Simulation summary

At the r²SCAN level, orthorhombic SiO2 (C2221, no. 20) shows a mean electron effective mass of 0.56 electron masses. In the lab, SiO2 (amorphous) shows an electron mass of 0.5 m_e (film, tunnelling effective mass, thermally grown thin oxide, Fowler-Nordheim tunnelling).
At the r²SCAN level, K5MnH8 (Cmmm) shows a formation energy of -0.19 eV per atom.
At the r2SCAN+rVV10 level, monoclinic C11H15ClN4 (P21, no. 4) shows a bulk over shear modulus of 3.09, a longitudinal sound speed of 3.74 km/s, a transverse sound speed of 1.78 km/s, a mean sound speed of 2.00 km/s, a Debye temperature of 281 K and a minimum lattice thermal conductivity of 0.90 W/(m K).
According to r2SCAN+rVV10 shifted to the HSE06 gap, rhombohedral PuLa3K4S8 (R-3m, no. 166) has a refractive index at long wavelengths of 2.06, an electronic permittivity of 4.26, a refractive index at 589 nm of 2.14, a birefringence at long wavelengths of 0.126, a birefringence at 589 nm of 0.153 and an onset of direct absorption at 1 per μm of 2.92 eV.
At the HSE06 level, orthorhombic InAu3Pd (Cmcm, no. 63) shows a calculated band gap of 0.00 eV.
At the r²SCAN level, tetragonal PdRh2LaB (P4/mmm, no. 123) shows a quadrupole coupling size (B) of 0.356 MHz and a highest NQR line (B) of 0.178 MHz.
According to r²SCAN, tetragonal GaNi6As (P4/mmm, no. 123) has a mean Bader charge (Ni) of -0.05 e, a mean Bader charge (Ga) of 0.46 e and a mean Bader charge (As) of -0.13 e.
According to r²SCAN, monoclinic InAu11Y (C2/m, no. 12) has a mean Bader basin volume (Y) of 16.5 Å³, a mean Bader basin volume (Au) of 20.0 Å³ and a mean Bader basin volume (In) of 14.8 Å³.
According to r²SCAN, tetragonal Ga2Ru3Ti (P4/mmm, no. 123) has a mean interband ε2 from 800 to 2500 nm of 11.
At the r²SCAN level, Zn17Al2 (R-3m) shows a states at the Fermi level of 0.32 per eV per atom.
At the r2SCAN+rVV10 level, orthorhombic Ca4SbS2 (Cmcm, no. 63) shows an electron density of states mass of 0.47 m_e, an effective density of conduction states at 300 K of 8.1e+18 per cm³, a distance to the next conduction band of its spin of 0.17 eV, a hole mass of 2.9 m_e, a hole density of states mass of 4.2 m_e and an effective density of valence states at 300 K of 2.2e+20 per cm³.
According to r²SCAN, monoclinic PdCa2Na3O6 (C2/m, no. 12) has a Curie temperature of 116 K, a mean field temperature of 149 K, a Curie Weiss temperature of 149 K and a magnon bandwidth of 121 meV.